{"compound": "ordered Mg0.125Zn0.875Se", "space_group": "F-43m, no. 216", "system": "substitutional Mo impurity at the Mg site (MoMg), chemically ordered alloy", "method": "DD-RSH-CAM", "highest thermodynamically stable charge state [e]": 2, "q_min (lowest stable charge state) [e]": -1}
{"compound": "B-Nb2O5", "space_group": "C2/c", "system": "Cu on Nb's site", "method": "r2SCAN with HSE06 band edges", "remark": "a further charge may be stable; this method missed its lab check", "highest thermodynamically stable charge state [e]": 3, "q_min (lowest stable charge state) [e]": -4}
{"compound": "Al7BN8", "space_group": "Cm, no. 8", "system": "interstitial K atom (K_i), chemically ordered alloy", "method": "DD-RSH-CAM", "remark": "a lower state may be missing; the carriers may be the host's own; a further charge may be stable; this method missed its lab check", "highest thermodynamically stable charge state [e]": 1}
{"compound": "ordered Sc0.125Al0.875N", "space_group": "Cm, no. 8", "system": "substitutional Au impurity at the Sc site (AuSc), chemically ordered alloy", "method": "HSE06 hybrid DFT", "remark": "a charge may not be stable; the carriers may be the host's own", "highest thermodynamically stable charge state [e]": 2}
{"compound": "indium gallium zinc oxide", "space_group": "R3m, no. 160", "system": "substitutional Sr impurity at the Ga site (SrGa)", "method": "r2SCAN with HSE06 band edges", "remark": "this method missed its lab check", "highest thermodynamically stable charge state [e]": 1}
{"compound": "silicon carbodiimide nitride", "space_group": "Aea2, no. 41", "system": "substitutional Ta impurity at the Si site (TaSi)", "method": "HSE06 hybrid DFT", "remark": "a further charge may be stable; this method missed its lab check", "highest thermodynamically stable charge state [e]": 1}
{"compound": "ordered ZnSe0.25S0.75", "space_group": "P-43m, no. 215", "system": "substitutional F impurity at the Se site (FSe), chemically ordered alloy", "method": "DD-RSH-CAM", "remark": "this method missed its lab check", "highest thermodynamically stable charge state [e]": 1, "q_min (lowest stable charge state) [e]": -1}
{"compound": "3R-molybdenum disulfide", "space_group": "R3m, no. 160", "system": "substitutional Bi impurity at the S site (BiS), Wyckoff 3a site, 3-fold coordinated by Mo, mean neighbour distance 2.40 Å", "method": "HSE06 hybrid DFT", "remark": "not checked against measurements", "highest thermodynamically stable charge state [e]": 0.00, "q_min (lowest stable charge state) [e]": -1}
{"compound": "1T-HfS2", "space_group": "P-3m1", "system": "interstitial Mn", "method": "HSE06 hybrid DFT", "remark": "a lower state may be missing; a further charge may be stable; this method missed its lab check", "highest thermodynamically stable charge state [e]": 2, "q_min (lowest stable charge state) [e]": 0.00}
{"compound": "Dy2O3", "space_group": "Ia-3", "system": "interstitial Pt", "method": "r2SCAN with HSE06 band edges", "remark": "a further charge may be stable; a lower state may be missing", "highest thermodynamically stable charge state [e]": 4, "q_min (lowest stable charge state) [e]": -2}
{"compound": "InAlP2", "space_group": "P-4m2", "system": "interstitial Ag", "method": "DD-RSH-CAM", "remark": "a lower state may be missing; a charge may not be stable; a further charge may be stable; this method missed its lab check", "highest thermodynamically stable charge state [e]": 1, "q_min (lowest stable charge state) [e]": -1}
{"compound": "ordered Ga0.25Al0.75P", "space_group": "P-43m, no. 215", "system": "substitutional F impurity at the P site (FP), chemically ordered alloy", "method": "DD-RSH-CAM", "remark": "a further charge may be stable", "highest thermodynamically stable charge state [e]": 2}
{"compound": "ordered Ga0.875Al0.125As", "space_group": "F-43m, no. 216", "system": "substitutional Cd impurity at the Ga site (CdGa), ordered alloy, 24g, As×4 at 2.46 Å on average", "method": "HSE06 hybrid DFT", "remark": "not checked against measurements", "highest thermodynamically stable charge state [e]": 0.00, "q_min (lowest stable charge state) [e]": -1}
{"compound": "Al8SbAs7", "space_group": "F-43m", "system": "Te on As's site, an ordered alloy, on the 24g site with 4 Al neighbours at a mean 2.47 Å", "method": "DD-RSH-CAM", "remark": "a further charge may be stable; this method missed its lab check", "highest thermodynamically stable charge state [e]": 1, "q_min (lowest stable charge state) [e]": 0.00}
{"compound": "YAG (Y3Al5O12)", "space_group": "Ia-3d", "system": "Cd on Y's site", "method": "HSE06 hybrid DFT", "remark": "the carriers may be the host's own; a charge may not be stable; a further charge may be stable; not checked against measurements", "highest thermodynamically stable charge state [e]": 1}
{"compound": "ordered In0.25Al0.75As", "space_group": "P-43m, no. 215", "system": "substitutional Mg impurity at the In site (MgIn), chemically ordered alloy", "method": "DD-RSH-CAM", "remark": "this method missed its lab check", "highest thermodynamically stable charge state [e]": 0.00, "q_min (lowest stable charge state) [e]": -1}
{"compound": "trigonal yttrium oxyfluoride", "system": "substitutional Ir impurity at the Y site (IrY)", "method": "HSE06 hybrid DFT", "remark": "the carriers may be the host's own; a charge may not be stable; a further charge may be stable", "highest thermodynamically stable charge state [e]": 3}
{"compound": "ordered Mg0.5Zn0.5O", "space_group": "Pmc2_1, no. 26", "system": "substitutional Ba impurity at the Mg site (BaMg), chemically ordered alloy", "method": "DD-RSH-CAM", "highest thermodynamically stable charge state [e]": 2, "q_min (lowest stable charge state) [e]": 0.00}
{"compound": "AlSb", "space_group": "F-43m", "system": "interstitial Mn", "method": "HSE06 hybrid DFT", "remark": "a lower state may be missing; this method missed its lab check", "highest thermodynamically stable charge state [e]": 2}
{"compound": "MgZnSe2", "space_group": "P-4m2", "system": "Bi on Mg's site, an ordered alloy", "method": "r2SCAN+rVV10 with HSE06 band edges", "remark": "a further charge may be stable", "highest thermodynamically stable charge state [e]": 1, "q_min (lowest stable charge state) [e]": 0.00}
{"compound": "tungsten trioxide", "space_group": "P2_1/c, no. 14", "system": "interstitial Mn atom (Mn_i)", "method": "HSE06 hybrid DFT", "remark": "a lower state may be missing; a further charge may be stable; this method missed its lab check", "highest thermodynamically stable charge state [e]": 7, "q_min (lowest stable charge state) [e]": 0.00}
{"compound": "clausthalite (lead selenide)", "system": "substitutional Zr impurity at the Pb site (ZrPb)", "method": "r2SCAN+rVV10 with HSE06 band edges", "remark": "a further charge may be stable; this method missed its lab check", "highest thermodynamically stable charge state [e]": 2, "q_min (lowest stable charge state) [e]": 0.00}
{"compound": "an adatom of Cr on free-standing monolayer phosphorene", "method": "dielectric-dependent range-separated hybrid r2SCAN", "q_max (stable charge states) [e]": 1, "q_min (stable charge states) [e]": -1}
{"compound": "ordered Ga0.75Al0.25P", "space_group": "P-43m, no. 215", "system": "interstitial Zn atom (Zn_i), chemically ordered alloy", "method": "r2SCAN with HSE06 band edges", "remark": "a further charge may be stable; a lower state may be missing", "highest thermodynamically stable charge state [e]": 2}